Calculated properties

Hf$_{2}$BSb (P6$_{3}$/mmc, No. 194) | r2SCAN | principal EFG component V$_{zz}$ at the Hf site 3.51 ×10²¹ V/m² | η of the EFG at Hf 0.00 | magnitude of C$_{Q}$(Hf) 286 MHz | highest Hf NQR frequency 61.4 MHz | principal EFG component V$_{zz}$ at the B site -0.01 ×10²¹ V/m² | principal EFG component V$_{zz}$ at the Sb site -23.0 ×10²¹ V/m²